hexagonal YRu₃B₂ (space group P6/mmm), (112̄0) facet
functional: r²SCAN+rVV10
E_vac − EF: 4.04 eV

hexagonal Ti₄SiN₃ (space group P6₃/mmc), (101̄0) facet
functional: DFT-r2SCAN
E_vac − EF: 3.22 eV